{"compound": "GaBiS3", "space_group": "P2_1/m", "method": "HSE06 hybrid DFT", "crystal density [g/cm³]": 5.117, "mean nearest-neighbor separation [Å]": 2.468, "cell parameter a [Å]": 6.016, "length of lattice vector b [Å]": 3.762, "c-axis lattice parameter [Å]": 11.02, "angle between the a and c axes of the conventional cell [degrees]": 102.6}
{"compound": "Mg5InSi", "space_group": "P4/mmm", "method": "r2SCAN meta-GGA", "crystal density [g/cm³]": 2.846, "mean nearest-neighbor separation [Å]": 2.877, "cell parameter a [Å]": 4.476, "c-axis lattice parameter [Å]": 7.701, "average distance from the Si site to its 8 nearest neighbors [Å]": 2.764}
{"compound": "SrMgAuGe2", "space_group": "I-4m2", "method": "r2SCAN meta-GGA", "crystal density [g/cm³]": 6.955, "mean nearest-neighbor separation [Å]": 2.746, "average distance d_avg from Ge to the 5 nearest atoms [Å]": 2.657}
{"compound": "ScAlO3", "space_group": "R3c", "method": "r2SCAN meta-GGA", "crystal density [g/cm³]": 4.082, "mean nearest-neighbor separation [Å]": 1.910, "cell parameter a [Å]": 5.068, "c-axis lattice parameter [Å]": 13.16, "average distance from the Sc site to its 6 nearest neighbors [Å]": 2.127, "expt.": "ScAlO3 (perovskite, Pnma): density 4.28 g/cm³"}
{"compound": "In4GaP4Bi", "space_group": "Imm2", "method": "r2SCAN meta-GGA", "crystal density [g/cm³]": 5.348, "mean nearest-neighbor separation [Å]": 2.557, "cell parameter a [Å]": 4.213, "length of lattice vector b [Å]": 4.214, "c-axis lattice parameter [Å]": 30.15, "average distance from the Bi site to its 4 nearest neighbors [Å]": 2.829}
{"compound": "CaGeO3", "space_group": "R-3", "method": "r2SCAN meta-GGA", "crystal density [g/cm³]": 4.610, "mean nearest-neighbor separation [Å]": 1.961, "cell parameter a [Å]": 5.146, "c-axis lattice parameter [Å]": 15.14, "average distance from the Ge site to its 6 nearest neighbors [Å]": 1.921, "expt.": "CaGeO3 (perovskite, Pnma): density 5.17 g/cm³"}
{"compound": "In3GaSbAs3", "space_group": "R3m", "method": "r2SCAN meta-GGA", "crystal density [g/cm³]": 5.523, "mean nearest-neighbor separation [Å]": 2.599, "cell parameter a [Å]": 4.324, "c-axis lattice parameter [Å]": 42.37, "average distance from the Sb site to its 4 nearest neighbors [Å]": 2.698}
{"compound": "FeTiF6", "space_group": "P-1", "method": "DFT (PBEsol)", "remark": "not the ground state", "crystal density [g/cm³]": 3.099, "mean nearest-neighbor separation [Å]": 1.899, "cell parameter a [Å]": 5.476, "length of lattice vector b [Å]": 5.481, "c-axis lattice parameter [Å]": 5.481, "average distance from the Fe site to its 6 nearest neighbors [Å]": 2.002}